BEEF-vdW run on tetragonal NTiV (space group P4/nmm, No. 129) finished: volume = 11.2 Å³ per atom
HSE06 run on (010) monoclinic Cd3MgS2Te2 surface (space group Cm, No. 8), d_slab = 6.5 Å finished: surface energy = 0.34 J/m²